Simulation summary

crystal	case	method	remark	calculated smallest direct gap [eV]
ScGeBiTe4	freestanding sheet	evGW0@r2SCAN	doubtful: the step to a band edge, which was taken from another method's bands, may not hold here	1.547